Calculated properties

We ran RPA (VASP, free layers: 2, k points: 12, layers: 4) on O/Cu_2ML/Ni(111) (+6% strain) and found that its oxygen adsorption energy for the coverage step from 1/2 to 1 ML is 1.07 eV.